Computed values

compound & space group & system & method & remark & eQV_zz/h at the ¹⁷O nucleus [MHz] & N↑ − N↓ in the atom's Voronoi cell [electrons] \\
\hline
monoclinic HfO₂ & P2₁/c, no. 14 & substitutional La on the Hf site (La_Hf), charge +2, spin 3/2, about C1 symmetry, nucleus: O with 3 Hf at 2.13 to 2.17 Å, 1 La at 2.37 Å and 1 O at 2.37 Å, 2.37 Å from the atom with the most spin & r²SCAN on HSE06 geometries & a lower, rearranged state exists & 0.54 & 0.067 \\
α-quartz SiO₂ & P3₂21, no. 154 & complex formed by substitutional Sn on the Si site and a vacant O site (Sn_Si–Va_O), charge -1, spin 1/2, about C1 symmetry, nucleus: O with 2 Si at 1.60 to 1.64 Å, 3.5 Å from the atom with the most spin & r²SCAN on HSE06 geometries & - & -5.18 & 0.013 \\